alpha-quartz SiO2 in P3221, interstitial Pt, charge +1, spin 1/2, about C2 symmetry, nucleus: O with 2 Si at 1.61 to 1.62 Å, 3.28 Å from the atom with the most spin, mean of 2 alike
functional: HSE
isotropic ¹⁷O hyperfine coupling a: -0.89 MHz
axial ¹⁷O hyperfine coupling b (A∥ = a + 2b): -0.50 MHz
quadrupole coupling eQVzz/h of ¹⁷O: -5.54 MHz
field-gradient asymmetry η: 0.14
net spin on the atom (in its Voronoi cell): 0.003 electrons
net p spin on the atom (in its PAW sphere): 0.001 electrons